Simulation summary

## Pt3WMg2 (space group P4/mmm, No. 123)
SOGGA results
remark: without LO-TO splitting
ω_max(Γ): 306 cm-1

## TaN (space group P-62m, No. 189), under 8 GPa
HSE06 results
remark: without LO-TO splitting
ω_max(Γ): 742 cm-1

## GeSi5 (space group I-4m2), -2% uniaxial strain along [110]
r2SCAN results
remark: without LO-TO splitting
ω_max(Γ): 510 cm-1

## FeNaS3 (space group R-3, No. 148), (0001)-plane biaxial strain: +2%
PBEsol results
remark: without LO-TO splitting
ω_max(Γ): 413 cm-1